Calculated properties

Within LAK on r²SCAN geometries, an O atom (bonded to 3 Ga; 3.01 Å from the defect) (the higher in coupling of 2 such) at an O vacancy holding one H (charge -1; as H on metal; the missing O was bonded to 3 Ga; nearest metals Ga at 1.7 Å, Ga at 1.7 Å, Ga at 2.0 Å, Ga at 3.3 Å and Ga at 3.3 Å) in amorphous-phase Ga<sub>2</sub>O<sub>3</sub> (remark: such values missed their lab check; a learned potential made the glass; metals trap two of the electrons) is found to have a ¹⁷O QCC (C_Q) of 5.96 MHz. Within hybrid DFT (HSE06), Mg at the Hf position paired with W at the Hf position in ordered Hf<sub>0.5</sub>Zr<sub>0.5</sub>O<sub>2</sub> [Pc] (polar orthorhombic phase, Hf and Zr in alternate (001) planes, charge -2, spin 1, about C1 symmetry, nucleus: Hf with 7 O at 2.05 to 2.25 Å, 3.53 Å from the atom with the most spin) is found to have a site spin magnetisation (Voronoi-cell integration) of 0.003 electrons and a d-projected spin magnetization within the atom's PAW sphere of 0.002 electrons. Within RPBE//rev-vdW-DF2, the reaction Mo(C6H6)2* + O* → Mo(C6H6)* + cyclo[CH(O)CHCHCHCHCH]* on Mo(111) (remark: this method puts whole depositions too far uphill) is found to have an energy change of the surface reaction, each species adsorbed on its own of -2.57 eV. A Cl atom (bonded to Si of the surface) of reacted BCl3 (split into BCl2 (on Ge) and Cl (on Si)) on clean, dimerized Si<sub>0.5</sub>Ge<sub>0.5</sub>(100) with p(2x2) dimer buckling (coverage 0.82 per nm²) was studied in r²SCAN+rVV10 (remark: one random arrangement of the alloy; other products may be lower), where its Cl–Si(surf) bond length equals 2.08 Å and its z coordinate relative to the highest non-hydrogen atom of the slab without adsorbate equals 1.5 Å. Within RPBE//rev-vdW-DF2, the reaction Cu(Cp)* → Cu* + (Cp)* on Al/Cu-terminated η2-CuAl(001) (axes b < c < a) (remark: this method puts whole depositions too far uphill) is found to have an energy change of the surface reaction, each species adsorbed on its own of 0.24 eV. A surface O atom (bonded to 3 La, and to Al of the adsorbate; 0.7 Å below the adsorbate-free surface's top heavy atom) beside the adsorbed product of the step O-H* + AlMe2(OiPr) → O-AlMe(OiPr)* + CH4 on La<sub>2</sub>O<sub>3</sub>(0001) (hexagonal, hydroxylated, 10.0 OH/nm²) (coverage 0.83 per nm²) was studied in HSE06 ΔSCF on r²SCAN+rVV10 geometries (remark: its lab check passed, but had no case like this; one of several forms of this termination; the surface is metastable, as it has a lower form; the product may have lower forms; a little less sure, as it converged slowly), where its E<sub>B</sub>(O 1s) (adsorbate-free surface E<sub>vac</sub> = 0, calibrated to one experimental line) equals 532.78 eV. Within optB86b-vdW, a bilayer of GaSe-type Ga2SSe (Se-Ga-Ga-S from the bottom) on ZrS2 in AbC BaaB stacking (sites lettered from the bottom, anions in capitals, strained to a common lattice) (remark: not checked against measurements) is found to have a change in electrostatic potential from the bottom vacuum to the top vacuum of -242.0 mV, a rigid-layer shear (C) mode frequency of 12.3 cm^-1 and an interlayer breathing mode frequency in the rigid-layer approximation of 32.3 cm^-1. PtSe<sub>2</sub> under ZrSSe (Se-Zr-S from the bottom), AbC CaB-stacked bilayer (sites lettered from the bottom, anions in capitals, strained to a common lattice) was studied in rev-vdW-DF2 (remark: not checked against measurements), where its change in electrostatic potential from the bottom vacuum to the top vacuum equals -96.3 mV.